First-principles data

## La4Sb3N2 [C2/m]
r²SCAN+rVV10 results
mean Bader charge (La): 1.68 e
mean Bader charge (Sb): -1.14 e
mean Bader charge (N): -1.64 e

## monoclinic Zn₃Ag₂Mg [C2/m, No. 12]
DFT (r2SCAN) results
mean Bader charge (Mg): 1.57 e
mean Bader charge (Ag): -0.70 e
mean Bader charge (Zn): -0.06 e

## Sc4C2SbTe [P-6m2]
DFT (r2SCAN) results
states at the Fermi level per eV per atom of its element (Sc 3d): 0.43
states at the Fermi level per eV per atom of its element (C 2p): 0.021
states at the Fermi level per eV per atom of its element (Sb 5s): 0.009
states at the Fermi level per eV per atom of its element (Sb 5p): 0.26
states at the Fermi level per eV per atom of its element (Te 5s): 0.002
states at the Fermi level per eV per atom of its element (Te 5p): 0.26

## tetragonal CuPt₄PdFe₂ [P4mm, No. 99]
DFT (r2SCAN) results
remark: metallic, and in good metals electrons carry most of the heat
bulk over shear modulus: 2.75
longitudinal sound speed: 4.55 km/s
transverse sound speed: 2.25 km/s
mean sound speed: 2.53 km/s
Debye temperature: 311 K
minimum lattice thermal conductivity: 0.86 W/(m K)